Lu4ScAl5 (space group P4/mmm) was studied in PET-OMat-S (machine-learned potential), where its ΔH_f equals -0.38 eV per atom.

Within SCAN, FeGaO3 (space group P63/mmc) (remark: doubtful: it includes the strain energy of another functional's geometry) is found to have a ΔH_f of -1.80 eV per atom.

Within SevenNet-0 (machine-learned potential), W2CoCuAl4 (space group R-3m) is found to have a ΔH_f of -0.09 eV per atom.

Within PBEsol+D3, Te2I (space group C2/m) is found to have a ΔH_f of -0.20 eV per atom.

WRh2Ga (space group I4/mmm) was studied in PBEsol, where its ΔH_f equals -0.28 eV per atom.

Within optB88-vdW, ScCo2Ga4 (space group R-3m) (remark: doubtful: it includes the strain energy of another functional's geometry) is found to have a ΔH_f of -0.34 eV per atom.

Within MACE-MPA-0 (machine-learned potential), AlZn2SbO6 (space group R3) is found to have a ΔH_f of -1.95 eV per atom.

Within r²SCAN, Ga8B4AsPSb10 (space group Cm) is found to have a ΔH_f of 0.04 eV per atom.

Within HSE06, NaCaYF6 (space group P3) is found to have a ΔH_f of -3.95 eV per atom.

EuPtAl2 (space group Cmcm) was studied in r²SCAN (remark: doubtful: it includes the strain energy of another functional's geometry), where its ΔH_f equals -0.95 eV per atom.

AsPTe2S4 (space group P1) was studied in PBEsol, where its ΔH_f equals -0.02 eV per atom.

ZrPt3Ge2Si2 (space group Pm) was studied in HSE06, where its ΔH_f equals -0.56 eV per atom.

Ba2Ag4InGe3 (space group P-4m2) was studied in PBEsol, where its ΔH_f equals -0.33 eV per atom.

Li2ZnNiF7 (space group Ima2) was studied in PBE+U, where its ΔH_f equals -2.54 eV per atom.

Within r2SCAN+D3(BJ), ordered AlSe0.5S0.5 (space group P21/m) is found to have a ΔH_f of -0.92 eV per atom.

Li2TeF6 (space group P-31c) was studied in PBEsol, where its ΔH_f equals -2.39 eV per atom.